DFT results

Compound; Method; Remark; Result
PbClF (001)/CdZnTe2 (001) [zincblende (100)]; r²SCAN+rVV10; -; "work of separation 0.20 J/m^2; closest atomic contact across the interface 2.78 angstrom; potential step due to the interface dipole -0.42 eV"
fcc Co (111)/TaO2 (100); r²SCAN+rVV10; -; "work of separation 2.02 J/m^2; closest atomic contact across the interface 1.99 angstrom; interfacial contact potential 0.63 eV"
Al2O3/In2AsP heterojunction; r²SCAN with hybrid band edges; "a learned potential made the glass; this method failed its lab check"; "conduction band offset (CBO, barrier for electrons) 3.245 eV; valence band offset (VBO, barrier for holes) 3.261 eV"
crystalline Os/HfO2 interface, interfacial oxygen 4.5 nm⁻²; r²SCAN; "a learned potential made the glass; this method failed its lab check"; effective work function (EWF) 4.989 eV
interface between V2H and 6H-SiC (000-1); r²SCAN; -; interfacial energy σ 1.20 J/m^2
P4mm PbTiO3(100) on Fm-3m CaS(100); r²SCAN+rVV10 with HSE06 band edges; -; "valence band offset E_v(film) − E_v(substrate) -1.06 eV; conduction band offset E_c(film) − E_c(substrate) -1.59 eV"
P63/mmc Ru2B3(10-12) on P42/mnm TaO2(110); r²SCAN+rVV10; -; "work of separation 2.64 J/m^2; closest atomic contact across the interface 2.01 angstrom"
C2/m HgCdO2(11-1) on P21/c La2SiO5(100); r²SCAN+rVV10; -; "work of separation 0.77 J/m^2; closest atomic contact across the interface 2.23 angstrom; potential step due to the interface dipole 0.66 eV"
NiB on 3C-SiC(110); r²SCAN; -; interfacial energy σ 2.13 J/m^2
film of Bi12GeO20 (100) on HfO2 (001) [Pbca]; r²SCAN+rVV10 with HSE06 band edges; -; valence band offset E_v(film) − E_v(substrate) 1.10 eV
interface between Zr3Ir and 6H-SiC (0001); r²SCAN with HSE06 band edges; this method failed its lab check; "n-SBH 0.59 eV; p-SBH 2.32 eV"
film of SnO2 (100) on SnSe2 (0001); r²SCAN+rVV10 with HSE06 band edges; -; "valence band offset E_v(film) − E_v(substrate) -2.05 eV; conduction band offset E_c(film) − E_c(substrate) -0.47 eV"
LaO0.91N0.39/GaSb heterojunction; dielectric-dependent PBE0; "a learned potential made the glass; this method failed its lab check"; calculated insulator band gap 2.800 eV
SnF3 (111) covered by DyH2 (111); r²SCAN+rVV10 with HSE06 band edges; "this method failed a lab check: a barrier's change between two metals on one substrate; 4f levels left out"; "n-SBH 1.44 eV; p-SBH 2.54 eV"
CaSnO3 (001)–Sb (0001) interface; r²SCAN+rVV10 with HSE06 band edges; -; n-SBH 0.82 eV
SiGe (Ge fraction 0.40625)/Si heterojunction, (001) orientation, at the in-plane lattice constant of Ge; HSE06 with spin–orbit coupling; -; "conduction band offset E_c(second layer) − E_c(first layer) -0.341 eV; valence band offset E_v(first layer) − E_v(second layer) 0.195 eV; calculated energy gap of the first layer 0.614 eV; calculated energy gap of the second layer 0.469 eV"
CaF2 (110)–AgMg (110) interface; r²SCAN+rVV10 with HSE06 band edges; -; n-SBH 2.64 eV
interface between VIr3 and Si (110); r²SCAN with HSE06 band edges; this method failed its lab check; "n-SBH 0.67 eV; p-SBH 0.45 eV"
interface between CuZn and H-terminated diamond (001); r²SCAN with HSE06 band edges; this method failed its lab check; "n-SBH 4.91 eV; p-SBH 0.39 eV"
Ta3V/ZrO2 interface; r²SCAN; "a learned potential made the glass; this method failed a lab check: effective work function on HfO₂"; effective work function (EWF) 4.048 eV
HfGeO4 (001)–Ag (001) interface; r²SCAN+rVV10; this method failed a lab check: a work of adhesion's change between two substrates; "work of separation 0.60 J/m^2; min(W_sep, 2γ_metal) 0.60 J/m^2; contact angle θ 122 deg"
AlGaAs (Al fraction 0.375)/In0.0625Ga0.9375As0.875P0.125 heterojunction, (001) orientation, at the in-plane lattice constant of AlAs; HSE06 with spin–orbit coupling; -; "conduction band offset E_c(second layer) − E_c(first layer) -0.307 eV; valence band offset E_v(first layer) − E_v(second layer) -0.182 eV; calculated energy gap of the first layer 1.786 eV; calculated energy gap of the second layer 1.297 eV"
Pbcn W2C(101) on I4/mmm WSi2(101); r²SCAN+rVV10; -; "work of separation 3.74 J/m^2; closest atomic contact across the interface 1.99 angstrom; interfacial contact potential -0.59 eV"
Ba0.5Sr0.5Hf0.75Ti0.25O3/KTaO3 heterojunction, (001) orientation, at the in-plane lattice constant of KTaO3; a dielectric-dependent hybrid with spin–orbit coupling; -; "valence band offset E_v(first layer) − E_v(second layer) -0.129 eV; calculated energy gap of the first layer 4.690 eV; calculated energy gap of the second layer 3.775 eV"
Pm-3m HoHg(110) on Pm-3m CsHgF3(110); r²SCAN+rVV10 with HSE06 band edges; "this method failed a lab check: a barrier's change between two metals on one substrate; 4f levels left out"; "n-SBH 0.14 eV; p-SBH 2.19 eV"
CaSnO3/K0.5Ag0.5Ta0.25Nb0.75O3 on K0.5Ag0.5Ta0.25Nb0.75O3(001); a dielectric-dependent hybrid with spin–orbit coupling; -; "valence band offset E_v(first layer) − E_v(second layer) -1.010 eV; calculated energy gap of the first layer 4.951 eV; calculated energy gap of the second layer 2.798 eV"
InAs (110)/LaInO3 (001); r²SCAN+rVV10; -; "work of separation 1.25 J/m^2; closest atomic contact across the interface 2.12 angstrom; potential step due to the interface dipole 0.76 eV"
InAlP (In fraction 0.625)/In0.6875Al0.1875Ga0.125P heterojunction, (001) orientation, at the in-plane lattice constant of In0.625Al0.375P; HSE06 with spin–orbit coupling; -; "conduction band offset E_c(second layer) − E_c(first layer) -0.196 eV; valence band offset E_v(first layer) − E_v(second layer) -0.114 eV; calculated energy gap of the first layer 2.241 eV; calculated energy gap of the second layer 1.931 eV"
ThN (100)/rhombohedral GeTe (11-20); r²SCAN+rVV10; this method failed a lab check: work of separation; work of separation 1.75 J/m^2
GdSi on Si(001), with segregated Ir; r²SCAN with HSE06 band edges; "this method failed its lab check; 4f levels left out"; "n-SBH 0.41 eV; p-SBH 0.71 eV"
film of Si2N2O (110) on cubic C (100); r²SCAN+rVV10 with HSE06 band edges; -; "valence band offset E_v(film) − E_v(substrate) -1.60 eV; conduction band offset E_c(film) − E_c(substrate) -0.25 eV"
CdCN2 (01-12) covered by PtGe2 (110); r²SCAN+rVV10 with HSE06 band edges; this method failed a lab check: a barrier's change between two metals on one substrate; "n-SBH 1.64 eV; p-SBH 1.95 eV"